Si dangling bond (backed by two Ge and one Si) with added Br near the interface of HfO2/SiO2 on Si0.75Ge0.25(001) strained to Si, 0.6 Å into the Si0.75Ge0.25 from interface 4, the lower (001) face of Si0.75Ge0.25 against SiO2 / r²SCAN (remark: one site in one model; the site was built around H, so may be tight; a lower structure may be missing; not checked against measurements) / binding energy (positive if bound) relative to a free Br atom (charge 0 before and after) 2.43 eV / binding energy (positive if bound) relative to a free Br atom (Fermi level at the VBM of Si0.75Ge0.25) 2.43 eV / binding energy (positive if bound) relative to a free Br atom (Fermi level at mid-gap of Si0.75Ge0.25) 2.42 eV / binding energy (positive if bound) relative to a free Br atom (Fermi level at the CBM of Si0.75Ge0.25) 2.14 eV
Si dangling bond (backed by three O) with added Br near the interface of SiO2 on Si(001), 3.1 Å into the amorphous SiO2 from interface 1 / r²SCAN (remark: one site in one model; the site was built around H, so may be tight; a lower structure may be missing; not checked against measurements) / binding energy (positive if bound) relative to a free Br atom (charge 0 before and after) 4.39 eV / binding energy (positive if bound) relative to a free Br atom (Fermi level at the VBM of Si) 4.39 eV / binding energy (positive if bound) relative to a free Br atom (Fermi level at mid-gap of Si) 4.39 eV / binding energy (positive if bound) relative to a free Br atom (Fermi level at the CBM of Si) 4.39 eV